First-principles data

hexagonal titanium(10-11)/ilmenite-type calcium stannate (01-12) junction by r2SCAN+rVV10 -> shortest distance across 1.94 Å, interface dipole 1.06 eV
bcc chromium(100)/rhombohedral germanium telluride (11-20) junction by r2SCAN+rVV10 -> shortest distance across 2.47 Å, interface dipole -0.984 eV
orthorhombic AlGaN2(010) [wurtzite (10-10)]/6H silicon carbide (10-10) junction by r2SCAN+rVV10 -> shortest distance across 1.75 Å, interface dipole -1.28 eV
hexagonal beryllium(0001)/cubic beryllium sulfide (110) junction by r2SCAN+rVV10 -> shortest distance across 2.14 Å, interface dipole 0.958 eV
CsCl-type PrCd(100)/hexagonal aluminum nitride (10-10) junction, fit 4 by r2SCAN+rVV10 -> shortest distance across 2.46 Å, interface dipole -0.754 eV
tetragonal NbPd3(001)/rock-salt magnesium oxide (100) junction by r2SCAN+rVV10 -> shortest distance across 2.14 Å, interface dipole 2.67 eV
body-centered tetragonal indium(110)/cubic SrN2O6(100) junction by r2SCAN+rVV10 -> shortest distance across 2.80 Å, interface dipole -0.442 eV
R-3c LaAlO3(01-12) on R-3m NaInS2(10-14) by r2SCAN+rVV10 -> shortest distance across 2.12 Å
Pnma Ni2Si(100) on Fd-3m ZnAl2S4(100) by r2SCAN+rVV10 -> shortest distance across 2.19 Å, interface dipole -0.397 eV
hexagonal tantalum disilicide (10-11)/monoclinic indium tantalate (010) junction by r2SCAN+rVV10 -> shortest distance across 1.71 Å, interface dipole 0.686 eV
cubic LaRu2(100)/hexagonal gallium nitride (11-20) junction by r2SCAN+rVV10 -> shortest distance across 1.95 Å, interface dipole -1.48 eV
hexagonal AuSn(10-11)/tetragonal tin dioxide (100) junction, fit 2 by r2SCAN+rVV10 -> shortest distance across 2.11 Å, interface dipole -1.72 eV